A Bi substitutional on Sb (Bi<sub>Sb</sub>) (site 5 of 7) in In<sub>4</sub>Al<sub>3</sub>Sb<sub>7</sub> (Cm) (1 in every 21 substituted) was studied in DFT (PBEsol), where its theoretical maximum gap around the Fermi energy equals 0.247 eV and its theoretical E<sub>gap</sub> (HOMO-LUMO) equals 0.247 eV.